At the r²SCAN+rVV10 level, Ag3SbSe4 (I-42m) shows a ΔHf of -0.12 eV/atom.

According to r²SCAN+U, Ca2VO4 (P2_1/c) has a ΔHf of -3.00 eV/atom.

According to DFT (r2SCAN), Rb2Ga2B2P4O16(OH)2 (P1) has a ΔHf of -2.31 eV/atom.

At the DFT (r2SCAN) level, Tl6WO12 (R-3) shows a ΔHf of -1.11 eV/atom.